formula, space group, theory, remark, product of resistivity and electron mean free path along the c direction [10⁻¹⁶ Ω m²]
Ba1 Ir1 P2 Rh1, "I-4m2, tetragonal", r2SCAN, doubtful, 17.13